According to ωB97M-V//ωB97X-D3(BJ), the gas-phase unimolecular decomposition of the NHCl$_{2}$ cation to NHCl + Cl⁺ (remark: not checked against measurements) has a dissociation energy at 0 K of 5.54 eV.

According to ωB97M-V//ωB97X-D3(BJ), the gas-phase dissociation ZrCpH3⁺ (rearranged) → ZrCpH2⁺ + H (remark: not checked against measurements) has a dissociation energy at 0 K of 2.14 eV.